Simulation summary

formula; space group; case; theory; remark; result
cubic yttria; #206; Ptᵢ defect, chemical potentials referenced to the elemental phases; rev-vdW-DF2 with HSE06 band edges; "a lower state may be missing; not checked against measurements"; "formation energy with the Fermi level at midgap 3.93 eV; favored charge state for the Fermi level at the gap center 0.00 e"
trigonal tellurium; -; F_Te defect, chemical potentials referenced to the elemental phases; hybrid DFT (HSE06); "an unsure finite-size correction; not checked against measurements"; "formation energy with the Fermi level at midgap -1.61 eV; favored charge state for the Fermi level at the gap center -1 e; E_form at the VBM (q = +1) -1.72 eV; E_form at the VBM (q = 0) -1.50 eV; E_form at the VBM (q = -1) -1.25 eV"
tausonite (STO); -; Ru_Sr defect, chemical potentials referenced to the elemental phases; hybrid DFT (HSE06); "a hybrid suits this metal reservoir poorly; not checked against measurements"; "formation energy with the Fermi level at midgap 6.20 eV; favored charge state for the Fermi level at the gap center 2 e; E_form at the VBM (q = +4) 1.21 eV; E_form at the VBM (q = +2) 2.87 eV; E_form at the VBM (q = +1) 4.65 eV; E_form at the VBM (q = 0) 7.02 eV"
In3AlAs4; P-43m; Ga on In's site, an ordered alloy, with the pure elements as reservoirs; hybrid DFT (HSE06); not checked against measurements; "formation energy with the Fermi level at midgap -0.17 eV; favored charge state for the Fermi level at the gap center 0.00 e; E_form at the VBM (q = 0) -0.17 eV"
molybdenite (molybdenum disulphide); #194; O_S defect, chemical potentials referenced to the elemental phases; rev-vdW-DF2 with HSE06 band edges; not checked against measurements; "formation energy with the Fermi level at midgap -1.22 eV; favored charge state for the Fermi level at the gap center 0.00 e"
zinc(II) oxide (ZnO); -; Fᵢ defect, chemical potentials referenced to the elemental phases; rev-vdW-DF2 with HSE06 band edges; "a lower state may be missing; not checked against measurements"; "formation energy with the Fermi level at midgap 0.08 eV; favored charge state for the Fermi level at the gap center -1 e"
monoclinic hafnia; -; Br_O defect, 4e site, 3×Hf + 1×O coordination, d_avg = 2.19 Å, μi = μi(pure element); rev-vdW-DF2 with HSE06 band edges; "not converged with the cell's size; not checked against measurements"; "formation energy with the Fermi level at midgap 5.78 eV; favored charge state for the Fermi level at the gap center 1 e"
rutile O₂Sn; -; rhenium substituting for tin, chemical potentials referenced to the elemental phases; r2SCAN with HSE06 band edges; not checked against measurements; "formation energy with the Fermi level at midgap -0.50 eV; favored charge state for the Fermi level at the gap center 2 e"